hydroxylated monoclinic ZrO2(-111) facet bearing 4.5 bridging OH groups per square nanometer, tricarbonyl(trimethylenemethane)ruthenium adsorbed on a full inhibitor layer of acetic acid (bound by AcOH + OH* → C2H3O2* + H2O; 4.5 per nm²), less one molecule per cell,, slab cell with a surface area of 1.33 nm²
functional: r2SCAN+rVV10
d(C_ads–Zr_surf), shortest: 3.17 angstrom
Δz of the precursor's Ru from the undisturbed layer's top heavy atom, positive above it: 1.1 angstrom
Bader net charge of the adsorbate: -0.01 e